Cs2NaNbSe4 in Fddd by r2SCAN+rVV10 with independent particles and HSE06's gap, where absorption reaches 1 per μm -> absorption onset (α = 1 μm⁻¹) 3.02 eV
Ti5In2Sb in I4/mmm by r2SCAN, for the best-conducting or the mean polarisation (remark: above a zero of ε1 at 1.07 eV that is too damped to count) -> ħω_p of the lowest plasmon (most conductive polarisation or polarisation average) 15.38 eV